Calculations on the Mn-Co-In compound MnCo2In4 [P4/mmm] with r²SCAN yield a net magnetic moment μ of 0.00 μB per atom.

Calculations on the (20-1) surface of Pd3AgBi [P21/m] with r2SCAN+rVV10 yield a workfunction of 4.65 eV.

With r2SCAN+rVV10, we obtain for the indium aluminum phosphide InAl2P3 [Imm2] a calculated Eg of 1.78 eV.

Calculations on a (0001)-oriented surface of Ti-Co-Cu compound Ti3Co4Cu [R-3m] with r²SCAN yield a surface energy of 2.61 J m-2.

With r²SCAN, we obtain for the silver zinc gallium telluride AgZnGaTe3 [C222_1] a density ρ of 5.78 g/cm³, an energy above the convex hull of competing phases of 9 meV atom⁻¹ and an E_coh per atom of 2.74 eV per atom.

Calculations on the zinc tin oxide Zn3Sn2O7 [Cmc2_1] with HSE06 yield a calculated Eg of 3.02 eV.

Calculations on Cu2CdGeTeS3 [Cm] (temperature: 600, bands: hse06, doping: 19) with Boltzmann transport at a constant relaxation time (r2SCAN's bands fitted to HSE06's, with spin-orbit coupling) yield a CRTA Seebeck coefficient α at nh = 10¹⁹ cm⁻³ and T = 600 K of 450 μV/K, a m*_cond (10¹⁹ holes/cm³, 600 K) of 0.77 m0, a complexity factor at 600 K under 10¹⁹ cm⁻³ hole doping of 3.2, a (S²σ)_max for hole doping (CRTA, τ = 10 fs, T = 600 K) of 38.5 μW/(cm K²), a p-type PF_max (best axis, 600 K, τ = 10 fs) of 72.6 μW/(cm K²) and a best-to-worst-axis S²σ ratio at 600 K, at the hole concentration that maximizes the best-axis S²σ of 4.3.

Calculations on P1 Rb1 Se3 [P3_121] with HSE06 with spin-orbit coupling yield a linear-in-k spin-splitting parameter of the conduction band edge from HSE06 of 0.18 eV Å, an overall proportion of CBM spin polarization along one axis from HSE06 of 100 %, a direct–fundamental bandgap difference ΔEg in HSE06 with SOC of 0.01 eV, a HSE06 overall share of valence-band-edge spins along a single axis of 100 %, a valley splitting Δv of the valence band edge at the HSE06 level of 0.000 meV and a relative weight of the Rashba component in the HSE06 conduction-band-edge spin texture of 0.00 %.